Simulation summary

Crystal & Symmetry & System & Method & Remark & m$_{e}$* [mₑ] & experiment \\
\hline
CsAgS3 & C2/c & +2% biaxial strain in the (001) plane & DFT (PBEsol) & - & 0.46 & - \\
CClN & #59 & at 1.5 GPa & PBEsol+D3(BJ) & - & 0.79 & - \\
C10H8I2N2Pt & C2/c & - & optB88-vdW & doubtful & 2.83 & - \\
BiHgAsSe & #160 & - & rMGGAC & - & 0.44 & - \\
high quartz (SiO$_{2}$) & - & +0.8% uniaxial strain along [0001] & DFT-LDA & - & 0.53 & SiO2 (amorphous): electron mass 0.5 m_e (film, tunnelling effective mass, thermally grown thin oxide, Fowler-Nordheim tunnelling) \\
CoZnNaH$_{6}$ & #149 & - & DFT (PBEsol) & - & 0.89 & - \\
Mg2Ta2O7 & C2/m & -0.5% uniaxial strain along [100] & r2SCAN meta-GGA & - & 1.81 & - \\
Na$_{2}$AgAsS$_{4}$ & #31 & on the lattice of AgCu2AsS4 & DFT (PBEsol) & - & 0.32 & - \\
GaMg$_{3}$N$_{3}$ & #194 & - & r2SCAN meta-GGA & - & 0.19 & - \\
PbSnS2 & Amm2 & +2% biaxial strain in the (001) plane & TASK & doubtful: the k-points may have missed a band edge, or a crossing of bands & 0.24 & - \\
wolframite InTaO4 & P2/c & -2% uniaxial strain along [100] & vdW-DF2 & - & 1.04 & - \\
SbGaO$_{3}$ & #8 & - & DFT-LDA & - & 0.40 & - \\